Pd4Cu5Sb (space group P-1) / DFT-r2SCAN / Bader volume averaged over Pd sites 15.9 Å3 / Bader volume averaged over Cu sites 11.7 Å3 / Bader volume averaged over Sb sites 16.7 Å3
YSbAs2 (space group Pm) / r2SCAN+rVV10 / Bader volume averaged over Y sites 16.0 Å3 / Bader volume averaged over Sb sites 25.5 Å3 / Bader volume averaged over As sites 30.0 Å3